Computed values

gas-phase protolysis Ir(acac)(CO)2 + N2H4 → Ir(NH2NH)(CO)2 + Hacac, Hacac: acetylacetone (enol), acac: acetylacetonate by r2SCAN-D4//ωB97X-D3(BJ) (remark: the same calculation in ωB97M-V missed its lab check on activation energies) -> activation enthalpy at 298 K (from separated reactants, singlet path) 74.1 kJ/mol
diamond cubic Si (space group Fd-3m), Se on Si's site next to interstitial O, charge +1, Cs symmetry, local vibrational mode: the highest of 2, an asymmetric Si-O-Si stretch by RPBE at r2SCAN's lattice -> harmonic wavenumber (64-site cell, one k-point) 1071 cm-1
P21/c monoclinic phase of HfO<sub>2</sub> with Zr dopants occupying 50% of cation sites, fully relaxed, single Hf<sub>16</sub>Zr<sub>16</sub>O<sub>64</sub> SQS by r2SCAN+rVV10 -> shortest edge of the pseudocubic cell 5.109 Å, middle edge of the pseudocubic cell 5.208 Å, longest edge of the pseudocubic cell 5.275 Å
(31-44) twin boundary in WC-type WC by r2SCAN + Landauer transport (remark: this method missed its lab check on pure metals' clean boundaries) -> specific resistance 5.87 fΩ m², mean electron reflection probability 61.3 %, Landauer conductance per area 0.1045 ×10¹⁵ S/m²